Simulation summary

At the r2SCAN+rVV10 level, lanthanum and niobium co-doped HfO$_2$, antipolar orthorhombic phase (Pbca), at 6.25% and 6.25% of cation sites, respectively (in-plane cell vectors of the polar phase's (001) plane scaled by 0% biaxial strain, own orientation of lowest energy, one special quasi-random Hf$_{28}$La$_2$Nb$_2$O$_{64}$ cell) shows a cell volume normalized per cation site of 33.46 Å3 and a σ$_{in}$-plane, mean (+ tensile, − compressive) of -0.3 GPa.
At the r2SCAN+rVV10 level, o-ZrO$_2$ (Pca2₁, polar) with 3.12% of O sites vacant and uncompensated ((001) film at -2% biaxial strain, Zr32O62 cell, lowest unconstrained path found for polarization reversal in 32 formula units) shows a cell volume per cation at the saddle point of 32.92 Å3 and a calculated E$_{gap}$ (at the transition state) of 1.76 eV.
According to r2SCAN+rVV10, polar orthorhombic (Pca21) Hf$_{0.5}$Zr$_{0.5}$O$_2$ (in-plane cell vectors of the polar phase's (011) plane scaled by -3% biaxial strain, own orientation of lowest energy, one special quasi-random Hf$_{16}$Zr$_{16}$O$_{64}$ cell) has a cell volume normalized per cation site of 32.46 Å3 and a σ$_{in}$-plane, mean (+ tensile, − compressive) of -12.2 GPa.
According to r2SCAN+rVV10, Hf$_{0.5}$Zr$_{0.5}$O$_2$ (polar orthorhombic Pca2₁) doped with Zn on 3.12% of the cation sublattice and charge-balanced by vacancies on 1.56% of O sites (in-plane cell vectors of the polar phase's (001) plane scaled by -2% biaxial strain, own orientation of lowest energy, one special quasi-random Zr$_{16}$Hf$_{15}$ZnO$_{63}$ cell) has a cell volume normalized per cation site of 33.40 Å3 and a σ$_{in}$-plane, mean (+ tensile, − compressive) of -1.3 GPa.
At the r2SCAN+rVV10 level, Hf$_{0.75}$Zr$_{0.25}$O$_2$ (polar orthorhombic Pca2₁) doped with Mg on 6.25% of the cation sublattice and charge-balanced by vacancies on 3.12% of O sites (fully relaxed, single Hf$_{23}$Zr$_7$Mg$_2$O$_{62}$ SQS) shows a cell volume normalized per cation site of 33.23 Å3 and an average anion off-centring along the polar direction, relative to the fluorite sites of 0.248 Å.
According to r2SCAN+rVV10, wurtzite AlN with In on 8.33% of the cation sites and La on 8.33% of the cation sites (stress-free, one quasi-random Al40In4La4N48 cell, uniform polarization reversal through the layered hexagonal structure) has a cell volume per cation at the saddle point of 22.10 Å3, a c/a ratio at the transition state of 1.307 and a calculated E$_{gap}$ (at the transition state) of 2.52 eV.
At the r2SCAN+rVV10 level, wurtzite ZnS with Cd on 4.17% of the cation sites (stress-free, one quasi-random Zn46Cd2S48 cell, lowest unconstrained path found for polarization reversal in 48 formula units) shows a cell volume per cation at the saddle point of 40.14 Å3, a c/a ratio at the transition state of 1.644 and a calculated E$_{gap}$ (at the transition state) of 2.70 eV.
According to r2SCAN+rVV10, Ca/Ti co-substituted AlN in the layered hexagonal phase, kept flat, with cation-site fractions of 16.7% and 16.7%, respectively (on a wurtzite-phase (0001) template at -2% epitaxial strain, single quasirandom Al$_{32}$Ca$_8$Ti$_8$N$_{48}$ supercell) has a cell volume normalized per cation site of 20.44 Å3, a c/a of 1.461 and a σ$_{in}$-plane, mean (+ tensile, − compressive) of -37.8 GPa.